(001) Ni4Al surface [I4/m], 7.1 Å slab by HISS → work function 4.52 eV
In4Se3S [P2/m], sheet, layer number N = 1 by HSE06+D3 → electron affinity 4.15 eV
(111) vacancy-ordered double perovskite Rb2PdI6 surface, 6.4 Å slab by LAK → ionization potential 5.80 eV
(100) MgTi2Ir2 surface [P4/mbm], 11.1 Å slab by BEEF-vdW (remark: doubtful: it includes the strain energy of another functional's geometry) → surface energy 2.14 J/m²
La3Co2Ni4 [C2/m], (010) surface, 5.9 Å film by HSE06 hybrid DFT → calculated band gap 0.00 eV
Hf6RuIn2 [P-62m], In-site Ga (Ga_In), 1 of 6 replaced by r2SCAN meta-GGA → substitution energy -0.54 eV
Sc2PTe2 [R-3m], sheet, layer number N = 1 by rVV10 → work function 5.55 eV
MnFeSi [P3m1], neutral Si-on-Fe antisite (next to 2 Mn and 6 Si), 36-atom cell by r2SCAN meta-GGA (remark: not the ground state; doubtful) → net spin moment of the cell 14 μB, largest spin moment on one atom 2.761 μB
Hf2MoPd [Fm-3m], neutral Pd antisite on the Mo site (Pd_Mo), 32-atom supercell, referenced to the pure elements by DFT (PBEsol) (remark: doubtful) → formation energy -0.84 eV
Ca3YPt4 [I4/mmm], neutral Ca antisite on the Y site (Ca_Y), 32-atom supercell, referenced to the pure elements by r2SCAN meta-GGA (remark: doubtful) → formation energy 0.90 eV
RhGaSe3 [P21/m], sheet, 3 ML by HSE06+D3 → calculated band gap 1.64 eV
(0001) Ag3Zn3Al surface [P63/m], 4.4 Å slab by HSE06 hybrid DFT (remark: doubtful) → density of states within about 0.2 eV of the Fermi level 0.457 states/eV per atom
CuC4N2H4Cl2 [C2/m], sheet, 3 layers by r2SCAN+D3(BJ)-ATM → hole mass (harmonic mean over directions) 1.536 m_e, largest spin moment on one atom 0.610 μB
(10-10) Ag2V3S6Se surface [P-62m], 4.7 Å slab by DFT-LDA → density of states within about 0.2 eV of the Fermi level 0.621 states/eV per atom
(110) IrCu surface [P4/nmm], 7.7 Å slab by r2SCAN meta-GGA → density of states within about 0.2 eV of the Fermi level 1.045 states/eV per atom
defect stannite ZnGa2Se4, Ga-site Si (Si_Ga), 1 of 10 replaced by DFT (PBEsol) → substitution energy 1.64 eV